EuCN2 (europium(II) carbodiimide) in Pnma, #62 by time-dependent r2SCAN -> energy loss at the strongest EEL peak by time-dependent density functional theory 32.1 eV
Al3AsS6 in R3, #146 by time-dependent LDA -> energy loss at the strongest EEL peak by time-dependent density functional theory 18.0 eV
RuRe2B in C2/m, #12 by time-dependent LDA -> energy loss at the strongest EEL peak by time-dependent density functional theory 29.2 eV
LiPCl6 in R-3, #148 by time-dependent LDA -> energy loss at the strongest EEL peak by time-dependent density functional theory 22.9 eV